Compound  Symmetry  System  Theory  Remark  Result
gas-phase reaction Ge(OMe)4 + H2O → Ge(OH)(OMe)3 + MeOH  -  -  r2SCAN-D4//PBE0-D3(BJ)  not checked against measurements; the barrier from the reactants' complex may be much higher  single-step enthalpy barrier at 298 K from separated reactants 35.3 kJ/mol
ionizing collision of an electron with a free OCH₃ molecule producing HCHO + H⁺ + 2e  -  parent molecule: methoxy radical  r2SCAN-D4//ωB97X-D3(BJ)  not checked against measurements  E_th (thermochemical, 0 K) 14.73 eV
HfO₂ in the polar orthorhombic Pca2_1 structure doped with Sn at 3.12% of cation sites and containing uncompensated O vacancies at 1.56% of O sites  -  stress-free, one quasi-random Hf31SnO63 cell  GGA-PBEsol  not checked against measurements  orientationally averaged static dielectric constant, clamped cell 22.9; mean optical dielectric constant 5.25; static dielectric constant along the long a axis at fixed strain 20.6; strain-clamped static dielectric constant ε_bb 24.8; static dielectric tensor component ε_33 at fixed strain, with 3 along the polar axis c 23.3
HN(CH₃)₂ adsorbed on the Al/Co-terminated CoAl(110) surface  -  -  r2SCAN+rVV10//rev-vdW-DF2  the same calculation in rev-vdW-DF2 missed its lab check; the slab's lower magnetic state isn't used  E_ads (negative if bound) -1.29 eV; formation energy (gas-phase references: CH₄, NH₃, H₂) 0.83 eV
CH₂NH₂_ads → CHNH₂_ads + H_ads on silicon-terminated TiSi₂(111) with the C54 structure  -  -  r2SCAN+rVV10//rev-vdW-DF2  the same calculation in rev-vdW-DF2 missed its lab check  E_a from the adsorbed reactant 1.06 eV
AlCu₃  Pmmn  Oᵢ, with the a axis shorter than b  RPBE + defect scattering theory  not checked against measurements  direction-averaged residual resistivity per atomic percent in the dilute limit 10.7 μΩ cm per at.%
BH₂N(C(CH₃)(NCH₃))(CH₃) on Ru(0001)  -  -  detailed balance with unit sticking on RPBE//rev-vdW-DF2  the same calculation in rev-vdW-DF2 missed its lab check on binding energies  desorption rate constant at 200 °C, log10(k/s⁻¹) 6.5; desorption rate constant at 300 °C, log10(k/s⁻¹) 9.0; desorption rate constant at 400 °C, log10(k/s⁻¹) 10.7
a-HfO₂ on a-InGaZn₄O₇  -  model's only O atom bonded to four Zn in the amorphous InGaZn4O7 in a stack  PBEsol on HSE06 geometries  atoms' shifts narrowly missed their lab check; one small model of the interface  O 1s ΔBE (initial state) vs. the a-InGaZn₄O₇ interior average 0.00 eV
GaN (P63mc) with Sn on 6.25% of the Ga sites (2.7×10²¹ cm⁻³)  -  periodic array of neutral dopants, at the undoped r2SCAN lattice, no spin-orbit coupling  r²SCAN  not checked against measurements  carrier group velocity at the Fermi surface divided by that of the pristine host band, corrected for the array's zone folding 0.88; fraction of spectral weight remaining in the unfolded band at the Fermi surface (FS) 73 %; tin admixture in the band at the Fermi energy 13 %; band weight on replaced host atom (undoped, at FS) 2.2 %
gas-phase electron-impact dissociative ionization e + GeCl₂Br₂ → GeClBr₂⁺ + Cl + 2e  -  -  r2SCAN-D4//ωB97X-D3(BJ)  not checked against measurements  E_th (thermochemical, 0 K) 11.91 eV
Mg-doped zinc-blende ZnO (25% of cations replaced)  -  stress-free, one quasi-random Zn36Mg12O48 cell  r2SCAN+rVV10  not checked against measurements  energy difference from the wurtzite phase, E − E_wurtzite 21.5 meV per formula unit
amorphous mixed oxide of indium, gallium and zinc in the atomic proportions 3:1:1  -  O atom (of a hydroxyl; neighbours Ga at 2.15 Å (which has 5 O), In at 2.16 Å (5 O); H at 0.967 Å; 0.97 Å from the defect) at interstitial H (charge +1; as a hydroxyl; nearest metals Ga at 2.6 Å, In at 2.6 Å, In at 2.6 Å, In at 3.0 Å and Zn at 3.2 Å), 1 eV broadening, energy scale calibrated to ZnO's measured peak  LAK with a full core hole on r2SCAN geometries  such values missed their lab check; a learned potential made the glass  oxygen K-edge photoabsorption onset (defined by σ reaching 0.25 Mb) 532.31 eV; center of gravity of the O K-edge absorption from 528 to 548 eV 538.94 eV; O K-edge XANES peak energy (peak 1 of 2) 536.5 eV; O K-edge absorption peak energy (2nd of 2 peaks) 540.7 eV
[Al(H₂O)₆]³⁺(aq) + C₄H₅NO₄²⁻(aq) ⇌ [Al(C₄H₅NO₄)(H₂O)₃]⁺(aq) + 3 H₂O  -  ligand, in any protonation state: iminodiacetate  ωB97M-V/SMD//B3LYP-D4 with 12 explicit outer waters  this method missed its lab check; the method's mean absolute error on like measurements is 1.8 log units; a structure keeps a stray imaginary mode  log10 of the stability constant at 25 °C 13.7; Δ_rG° at 25 °C -78.2 kJ/mol
amorphous Al2O3 with 7.2 OH per nm²  -  inhibitor layer of pyrrole (bound by pyrrole + OH* → C4H4N* + H2O), 1.11 nm² cell  r2SCAN+rVV10  this method missed its lab check on layers' densities and losses; one patch of a glass that a learned potential made; sensitive to the site; the slab has a lower form; this layer may not form  saturation coverage θ_sat (filled until no sites remain or further molecules gain over 0.6 eV less than the first) 2.7 molecules per nm²
SiOCN glass (H atomic fraction 11%, model stoichiometry Si₄₀O₄₀N₁₈C₁₀H₁₄)  -  reaction Si-O + NH3 → Si-NH2 + H-O of one molecule with one Si-O bond, at one 1.63 Å bond picked as typical, with the attacked Si bonded to 1 O, 2 N and 1 C, and the leaving O to 2 Si at an angle of 114° to the bond  transition-state theory on r2SCAN+rVV10  not checked against measurements; the glass is a bond-switching model; may be several orders of magnitude too high; no tunnelling or back reaction  base-10 logarithm of the unimolecular rate constant in s⁻¹ for reaction of the pre-reactive complex at 25 °C -35.5; base-10 logarithm of the per-bond reaction rate in s⁻¹ under equilibrium with the gas phase (p = 1 bar, T = 25 °C) -35.5
zinc-blende SiC  -  Ba_Si, charge +2, 4 unpaired electrons, no free-carrier scattering, 1e20 defects/cm³  PBEsol (partly with r2SCAN force constants) + T-matrix and Boltzmann transport  the same calculation in r2SCAN missed its lab check on dopants that give free carriers; the defect's scattering is probably a little low; leaves out scattering by the defect's spin or reorientation; may not be converged in the phonon mesh  drop in κ_lat at T = 300 K 68 %; defect-induced thermal resistivity at 300 K 4.5 m K/kW